Computed values

compound & case & theory & remark & result \\
\hline
(10-10) surface of AlN with one NH₂ group bonded to each outermost aluminum and one hydrogen atom to each outermost nitrogen & band of the N-H stretch of weakly hydrogen-bonded NH bonded to three Al (one mode per cell) at the reacting site after the step N-H* + HfCl4 → N-HfCl3* + HCl, cell covering 0.9 square nanometres & DFT (PBEsol) & the product may have lower forms & mean internuclear distance r of the bonds taking part in the stretch 1.040 Å \\
amorphous In-Ga-Zn oxide (In:Ga:Zn = 1:3:6) & O atom (bonded to 1 Ga and 2 Zn at 1.81 to 1.89 Å), defect-free, quenched sample 4 & HSE06 on r²SCAN geometries & such values missed their lab check; a learned potential made the glass & oxygen-17 quadrupolar coupling C_Q 5.18 MHz \\
amorphous In-Ga-Zn oxide (In:Ga:Zn = 3:1:1) & O atom (of a hydroxyl; neighbours Ga at 2.15 Å (which has 5 O), In at 2.16 Å (5 O); H at 0.967 Å; 0.97 Å from the defect) at interstitial H (charge +1; as a hydroxyl; nearest metals Ga at 2.6 Å, In at 2.6 Å, In at 2.6 Å, In at 3.0 Å and Zn at 3.2 Å), 1 eV broadening, energy scale calibrated to ZnO's measured peak & LAK with a full core hole on r²SCAN geometries & not checked against measurements; a learned potential made the glass & cross section at the 1st of 2 maxima in the O K-edge NEXAFS spectrum 1.11 Mb; O K-edge XAS peak cross-section (peak 2 of 2) 0.68 Mb \\
gas-phase dissociative electron attachment e⁻ + HNEtMe → C2H5⁻ + NHMe & parent molecule: ethylmethylamine & r²SCAN-D4//ωB97X-D3(BJ) & not checked against measurements & thermochemical threshold at 0 K 3.49 eV \\
gas-phase reaction cyclo[CH(CH2CH3)CH2CH2CH2CH2CH2] → cyclo[C(CHCH3)CH2CH2CH2CH2CH2] + H2 & - & rev-vdW-DF2//PBE0-D3(BJ) & not checked against measurements & molar enthalpy of reaction at 298 K 101.9 kJ/mol \\
H₂ adsorbed on ethylbenzene-precovered Mo(110) (2.3 PhEt/nm²) & 1.75 nm² cell, PhEt: ethylbenzene & rev-vdW-DF2 & this method missed its lab check on clean surfaces; it may split as it lands & Ead (negative = bound) -0.42 eV \\
the reaction SiOCH3* → CH3O* + Si* on Si-terminated HfSi(210) (axes b < c < a) & - & optB88-vdW//rev-vdW-DF2 & not checked against measurements & ΔE_rxn (species adsorbed separately) -0.21 eV \\
the gas-phase reaction AlCl2F → AlClF + Cl & - & r²SCAN+rVV10//PBE0-D3(BJ) & not checked against measurements & molar enthalpy of reaction at 298 K 476.5 kJ/mol \\
gas-phase dissociative ionization e⁻ + MoCp(CO)2(NO) → MoCp(CO)(NO)⁺ + CO + 2 e⁻ & - & B2GP-PLYP-D3(BJ)//ωB97X-D3(BJ) & not checked against measurements; the double hybrid and the other functionals disagree; spin-contaminated & thermochemical threshold at 0 K 10.22 eV \\
gas-phase reaction AlH(N(CH3)2)2 → Al(N(CH3)2)2 + H & - & optB88-vdW//PBE0-D3(BJ) & not checked against measurements & molar enthalpy of reaction at 298 K 354.9 kJ/mol \\
a-InGaO (In:Ga = 2:1) & In atom (neighbours O at 2.04, 2.06, 2.14, 2.28 and 2.30 Å; nearest metal Ga at 3.29 Å; 5.08 Å from the defect) at an O vacancy (charge +1; the missing O was bonded to 1 In and 2 Ga; nearest metals Ga at 2.1 Å, Ga at 2.5 Å, In at 2.6 Å, In at 3.3 Å and Ga at 3.3 Å) & LAK on r²SCAN geometries & not checked against measurements; a learned potential made the glass; it may ionize in a larger cell; the isotropic part lacks core polarization; this form is never the stable one in HSE06 & ¹¹⁵In hyperfine tensor average (Axx + Ayy + Azz)/3 223 MHz; ¹¹⁵In hyperfine interaction along the principal axis of weakest coupling 219 MHz; principal value of A(¹¹⁵In) with the second-largest magnitude 220 MHz; ¹¹⁵In A-tensor principal value (largest by absolute value) 231 MHz \\
amorphous Si₃N₄ surface with 4.3 NH₂ nm⁻² and 4.3 NH nm⁻² & W(CO)6 adsorbed, cell footprint 1.16 nm², gas pressure set to 10 Pa & transition-state theory on optB88-vdW//r²SCAN+rVV10 & not checked against measurements; one patch of a glass that a learned potential made; the slab has a lower form & log₁₀ of the equilibrium fractional surface coverage of the undissociated molecule at 250 °C, reactions excluded -7.3 \\
wurtzite Zn0.67Mg0.33O with Ga on 12.5% of the cation sites and compensating vacancies on 6.25% of the cation sites & stress-free, one quasi-random Zn23Mg16Ga6O48 cell, uniform polarization reversal through the layered hexagonal structure & DFT (PBEsol) & not checked against measurements & switching barrier Eb 28.5 meV per formula unit; end-point energy difference of the switching path (final minus initial) at fixed dopant arrangement 14.4 meV per formula unit \\
underdense amorphous InGaZnO₄ of density 4.75 g/cm³ & O atom (bonded to 1 In, 1 Ga and 1 Zn; 3.73 Å from the defect) at interstitial H (charge +1; as a hydroxyl; nearest metals Ga at 2.5 Å, Ga at 2.7 Å, In at 2.8 Å, Ga at 3.3 Å and Ga at 3.9 Å) & HSE06 on r²SCAN geometries & such values missed their lab check; a learned potential made the glass; includes a lasting rearrangement of the glass & oxygen-17 quadrupolar coupling C_Q 5.95 MHz \\
the Ti adatom on Si-terminated C49 TiSi2(021) & ideal cut & RPBE & the same calculation in r2SCAN missed its lab check on pure metals' adatoms; uses lower magnetic states in which it wasn't relaxed; another, rearranged cut of this plane is lower; this ideal face wouldn't be stable in equilibrium & activation energy for migration along [100] 1.32 eV; Ea of diffusion ∥ [100], formation energy included, stoichiometric crystal at 300 °C 2.60 eV \\
a-InGaZnO (In:Ga:Zn = 4:2:3) & O atom (bonded to 2 In, 1 Ga and 1 Zn; 2.64 Å from the defect) at an O vacancy (charge +2; the missing O was bonded to 2 In, 1 Ga and 1 Zn; nearest metals Zn at 2.0 Å, In at 2.2 Å, Ga at 2.3 Å, In at 2.6 Å and Zn at 3.1 Å) & DFT (r2SCAN) & such values missed their lab check; a learned potential made the glass; the sign means little, as η is near 1 & oxygen-17 quadrupolar coupling C_Q -1.62 MHz; asymmetry parameter η of the electric field gradient tensor 0.96 \\